Simulation summary

r²SCAN+rVV10 gives Ba5As2O2 (Ima2, orthorhombic) a volume of 31.7 Å³ per atom.
r²SCAN+rVV10 predicts that Pr4AsS3 (Pm-3m, cubic) has a volume of 25.2 Å³ per atom.